First-principles data

1. FeNiB2 [Amm2]: SevenNet-0 (machine-learned potential) ΔEf -0.3 eV per atom
2. Rh3Ni7 [C2/m]: mBEEF (remark: doubtful: it includes the strain energy of another functional's geometry) ΔEf 0.0 eV per atom
3. Zr3Ti3Ga2 [P-6m2]: BLYP (remark: doubtful: it includes the strain energy of another functional's geometry) ΔEf -0.2 eV per atom
4. VMo5ZrN7 [R3m]: GGA-PBEsol ΔEf -0.6 eV per atom
5. Ti3WCoAl5 [P4mm]: r²SCAN ΔEf -0.4 eV per atom
6. MgLi2SiTe4 [I-42m]: PET-MAD-S 1.6 (machine-learned potential) ΔEf -0.8 eV per atom
7. Ba2SrCu3In9 [Fmm2]: PET-MAD-S 1.6 (machine-learned potential) ΔEf -0.4 eV per atom
8. Sc2CdGa2 [P4/mbm]: optB88-vdW (remark: doubtful: it includes the strain energy of another functional's geometry) ΔEf -0.5 eV per atom
9. Co2PtGa3 [P4/mmm]: DFT-LDA (remark: doubtful: it includes the strain energy of another functional's geometry) ΔEf -0.4 eV per atom
10. CdScAu [P-62m]: r2SCAN+SOC ΔEf -0.6 eV per atom
11. VSiSe [P4/nmm]: r2SCAN+rVV10 ΔEf -0.5 eV per atom
12. VCo6Ge6 [P6/mmm]: r²SCAN ΔEf -0.1 eV per atom